Task: estimate the DD-PBE0 on HSE06 geometries result for N on O's site next to interstitial H in Si2N2O in Cmc21 (charge -1, spin 1/2, about Cs symmetry, nucleus: H with 1 N at 1.03 Å, part of the defect, 2.42 Å from the atom with the most spin) (remark: this charge is never the stable one).
Answer: ¹H isotropic hyperfine coupling constant 154 MHz, axial component b of the ¹H hyperfine tensor (with A∥ = a + 2b) 0.92 MHz and Voronoi atomic spin population ρ 0.084 electrons

Task: estimate the PBEsol on HSE06 geometries result for the hydrogen interstitial paired with a substitutional gallium impurity at the silicon site in alpha-quartz SiO₂ in P3₂21 (charge -1, spin 1/2, about C1 symmetry, nucleus: H with 1 O at 0.98 Å, part of the defect, 2.51 Å from the atom with the most spin) (remark: this charge is never the stable one).
Answer: ¹H isotropic hyperfine coupling constant 0.25 MHz, axial component b of the ¹H hyperfine tensor (with A∥ = a + 2b) 1.70 MHz and Voronoi atomic spin population ρ 0.004 electrons